Computed values

Within r²SCAN, tetragonal LaY₂Al₂ (space group P4/mbm, No. 127) is found to have a ħω_p of 2.63 eV, an rms Fermi velocity ⟨v_F²⟩^(1/2) of 2.98 ×10⁵ m/s, a product of electrical resistivity ρ and carrier mean free path λ of 22.7 ×10⁻¹⁶ Ω m², a ħω_p,min of 2.28 eV, a maximum plasma energy ħω_p of 3.22 eV and a figure of merit ρλ along the optimal transport axis of 15.0 ×10⁻¹⁶ Ω m². Within HSE, trigonal Y₃Bi₂As (space group P3̄m1, No. 164) is found to have a calculated E_g of 0.00 eV. orthorhombic Na₃CoH₆ (space group Pnma, No. 62) was studied in r2SCAN with spin–orbit coupling, where its VB spin splitting equals 0.00 meV, its valence-band spin-splitting coefficient α equals 0.00 eV Å, its spin splitting of the conduction band equals 0.00 meV and its SOC-induced spin-splitting parameter α (conduction band) equals 0.00 eV Å. monoclinic La₆TeSe₃S₂ (space group C2/m, No. 12) was studied in r2SCAN+rVV10, where its L* (CIELAB colour) equals 55, its CIELAB red-green coordinate a* equals 12, its CIELAB b* (+ yellow, − blue) equals 14 and its chroma C* equals 18.